DFT results

At the LAK level, a freestanding sheet of Sn2GeSe6 (P-31m) (2 layers) shows an electron affinity of 5.28 eV.
According to PW91, a freestanding sheet of Hf2Pt2SeS7 (remark: doubtful) has an electron affinity of 4.99 eV.